Calculated properties

At the PET-OMat-S (machine-learned potential) level, cubic Au3Pb (Fm-3m) shows a volume per atom of 20.9 Å^3/atom.
At the DFT (PBE) level, orthorhombic Ge4Si3Sn (Amm2) (-1.2% biaxial strain in the (010) plane) shows a volume per atom of 23.5 Å^3/atom.
At the MACE-MPA-0 (machine-learned potential) level, monoclinic Bi3Sb (Cm) (+0.75% uniaxial strain along [100]) shows a volume per atom of 36.0 Å^3/atom.
At the DFT (PBE) level, orthorhombic O4TiW (Cmmm) (+2% biaxial strain in the (010) plane) shows a total density of states (TDOS) at EF of 0.693 states/eV per atom and an average in-plane normal stress (+ tensile, − compressive) of 10.73 GPa.